Simulation summary

* Cr-Fe-Ir compound CrFeIr$_{2}$ (No. 47), +2% equibiaxial strain in (001): HSE06 calculated band gap 0.00 eV